DFT results

ordered W0.5Mo0.5N (space group No. 156), (10-10) plane strained biaxially by -1.5% | PET-OMAD-S (machine-learned potential) | E_strained − E_unstrained 8.823 meV atom⁻¹ | mean in-plane stress (negative in compression) -9.706 GPa
zinc-blende ZnS, +1.5% [111] uniaxial strain, lateral dimensions fixed | MACE-MPA-0 (machine-learned potential) | E_strained − E_unstrained 1.854 meV atom⁻¹ | uniaxial tensile stress (negative in compression) 1.940 GPa
Rb3K3Au2O2 (space group No. 115), +1.2% [110] uniaxial strain | SevenNet-l3i5 (machine-learned potential) | E_strained − E_unstrained 0.334 meV atom⁻¹ | uniaxial tensile stress (negative in compression) 0.274 GPa
h-BN (space group P63/mmc), +1.2% biaxial strain in the (0001) plane | rVV10 | E_strained − E_unstrained 8.243 meV atom⁻¹ | mean in-plane stress (negative in compression) 11.84 GPa